| compound | symmetry | functional | isotropic aggregate VP [km s⁻¹] | polycrystalline transverse sound velocity [km s⁻¹] | Debye temperature from elastic constants [K] |
|---|---|---|---|---|---|
| Rb2TeBrCl5 | Cm | GGA-PBEsol | 2.171 | 1.079 | 115.0 |
| Pt7Au | Fm-3m | PET-OMat-S (machine-learned potential) | 3.784 | 1.471 | 197.8 |
| Mg2CdZnSe3S | Amm2 | GGA-PBEsol | 4.343 | 2.073 | 238.2 |
| Hf3ZrC | Pm-3m | LDA | 4.552 | 2.376 | 301.7 |